Calculated properties

TASK run on Ga3SeS2, Pb substituting for Ga (site 4 of 6) in a sheet, 1 in 18 (remark: doubtful) finished: work function = 4.51 eV
r2SCAN meta-GGA run on SrNi2Ge2 (I4/mmm) finished: computed band gap = 0.00 eV; vs measured: band gap 0 eV (ThCr2Si2 type, a metal, no gap)
HSE06 hybrid DFT run on VWTaC3 (P3m1), Sn atom occupying a vanadium lattice site (Sn_V), 1 in 4 finished: density of states within about 0.4 eV of the Fermi level = 0.286 states/eV per atom
HSE12 run on CoAg (11-20) (P3m1), 4.0 Å film (remark: doubtful: the cells may be in different spin or electronic states, so their differences needn't come from the stated change) finished: density of states within about 0.2 eV of the Fermi level = 0.203 states/eV per atom, spin polarisation near the Fermi level = 16.33 %, largest spin moment on one atom = 2.392 μB
TM run on MgCuAs (P3m1) (remark: doubtful: the average over energy may be far from the value at the Fermi level itself, and can even change the other way) finished: density of states within about 0.4 eV of the Fermi level = 0.151 states/eV per atom
DFT (PBEsol) run on Ba2Pd3AgSb4 (P-4m2), neutral Sb monovacancy (VSb) (site 1 of 3), 30-atom cell finished: density of states within about 0.4 eV of the Fermi level = 0.452 states/eV per atom
HSE06 hybrid DFT run on TaMnRuGa (110) (F-43m), 6.4 Å film (remark: doubtful) finished: work function = 4.66 eV
PET-OMat-S (machine-learned potential) run on Ta7VCr2Rh2 (Cm) finished: bulk modulus = 211 GPa